compound  symmetry  functional  Voigt–Reuss–Hill shear modulus [GPa]  Hill Young's modulus E_H [GPa]  Hill-averaged Poisson ratio  longitudinal wave velocity of the polycrystalline aggregate [km/s]  transverse sound velocity v_t of the polycrystalline aggregate [km/s]  Debye temperature Θ_D from the average sound velocity [K]
intermetallic MnCoPtNi  Pmmm, #47  MACE-MPA-0 (machine-learned potential)  105.4  268.6  0.274  5.340  2.980  421.7